ScTiNi intermetallic (P-62m, hexagonal), Mg atom occupying a Sc lattice site, substituted fraction x = 1/9 by SevenNet-0 (machine-learned potential) => ΔE_sub 0.46 eV
Ca3Au9Sn2 (C2/m), Zr substituting for Ca (18-fold site), 1 in 6 by r²SCAN (remark: doubtful) => ΔE_sub 1.03 eV
MgIr2Sn2 intermetallic (P2/c, monoclinic), Al atom occupying a Sn lattice site (4-fold site), substituted fraction x = 1/12 by r2SCAN+SOC => ΔE_sub -0.72 eV
C11b Cr2Al (I4/mmm, tetragonal), Rh atom occupying a Cr lattice site, substituted fraction x = 1/18 by GGA-PBEsol => ΔE_sub -0.96 eV
perovskite CaSnO3, P atom occupying an O lattice site (next to 2 Ca and 2 Sn), substituted fraction x = 1/24 by MS1 (remark: doubtful: it includes the strain energy of another functional's geometry) => ΔE_sub 6.80 eV
gallium aluminum antimonide (Ga6AlSb7) (P1, triclinic), Zn atom occupying a Ga lattice site (site 5 of 6), substituted fraction x = 1/12 by HSE (remark: doubtful: it includes the strain energy of another functional's geometry) => ΔE_sub 0.67 eV
ZrTi2TaN4 (P2/m), Bi substituting for Ta, 1 in 4 by r²SCAN => ΔE_sub 6.58 eV
tungsten molybdenum nitride (WMo4N5) (P-6m2, hexagonal), P atom occupying a N lattice site (site 3 of 3), substituted fraction x = 1/20 by optPBE-vdW (remark: doubtful: it includes the strain energy of another functional's geometry) => ΔE_sub 1.27 eV
tantalum silicide (Ta5Si3) (Fmmm, orthorhombic), Cr atom occupying a Si lattice site (9-fold site), substituted fraction x = 1/12 by r²SCAN => ΔE_sub 3.33 eV
Pd6CuIn (P4/mmm), Ag substituting for Pd (next to 2 Cu, 2 In and 8 Pd), 1 in 24 by PET-MAD-S 1.6 (machine-learned potential) => ΔE_sub 0.24 eV
lithium barium arsenide (Li4BaAs2) (R-3m, rhombohedral), Si atom occupying an As lattice site, substituted fraction x = 1/14 by optB88-vdW (remark: doubtful: it includes the strain energy of another functional's geometry) => ΔE_sub 2.78 eV
Be17Hf2 intermetallic (R-3m, rhombohedral), Ti atom occupying a Hf lattice site, substituted fraction x = 1/4 by GGA-PBEsol => ΔE_sub 0.39 eV
Al1 As1 Ga1 Sb1 (P3m1, trigonal), Se atom occupying a Sb lattice site (next to 4 Ga), substituted fraction x = 1/9 by AM05 (remark: doubtful: it includes the strain energy of another functional's geometry) => ΔE_sub -0.13 eV
Cd5 S3 Te2 (R3m, rhombohedral), I atom occupying a S lattice site (site 2 of 3), substituted fraction x = 1/12 by HSE (remark: doubtful) => ΔE_sub 1.09 eV
Nb2 S6 Se4 Sn3 (P1, triclinic), vanadium atom occupying a Sn lattice site (next to 4 S and 2 Se), substituted fraction x = 1/6 by SevenNet-l3i5+D3(BJ) (machine-learned potential) => ΔE_sub -1.15 eV
CaMgScIn (F-43m), Y substituting for Sc, 1 in 8 by r²SCAN => ΔE_sub -0.23 eV
Ag2 Ba1 F2 Sr1 Te2 (P4mm, tetragonal), H atom occupying a F lattice site, substituted fraction x = 1/8 by HSE (remark: doubtful: it includes the strain energy of another functional's geometry) => ΔE_sub 5.12 eV
A15 Nb3Te, Ga atom occupying a Nb lattice site, substituted fraction x = 1/24 by HSE (remark: doubtful) => ΔE_sub 1.59 eV
La2Rh2In intermetallic (P4/mbm, tetragonal), Y atom occupying a La lattice site, substituted fraction x = 1/12 by HSE => ΔE_sub -0.05 eV
red lead (Pb3O4), P atom occupying an O lattice site (site 2 of 2), substituted fraction x = 1/16 by HSE (remark: doubtful: it includes the strain energy of another functional's geometry) => ΔE_sub 4.14 eV
tin platinum selenide (SnPtSe4) (P-3m1, trigonal), W atom occupying a Sn lattice site, substituted fraction x = 1/4 by LDA (remark: doubtful: it includes the strain energy of another functional's geometry) => ΔE_sub 0.22 eV
S6 Se1 Sn4 Te1 (Cm, monoclinic), In atom occupying a Sn lattice site (next to 5 S and 1 Te), substituted fraction x = 1/8 by AM05 (remark: doubtful: it includes the strain energy of another functional's geometry) => ΔE_sub 0.31 eV
D022 VAl3 (I4/mmm, tetragonal), Sc atom occupying an Al lattice site (site 1 of 2), substituted fraction x = 1/27 by r²SCAN => ΔE_sub 0.55 eV
Ba2LaNbO6 (C2/m), Ga substituting for Nb, 1 in 4 by r²SCAN => ΔE_sub 8.37 eV